r²SCAN gives O at the asymmetric 35.4° grain boundary (1 -4 1)/(-11 -4 5) (Σ27) in fcc Cu (lowest arrangement found, 4.92 solute atoms per nm²) (remark: not checked against measurements; the solute changed the boundary's structure; a lower structure may exist) a per-solute average segregation energy vs. the ground-state site in bulk Cu, negative if bound of -1.38 eV.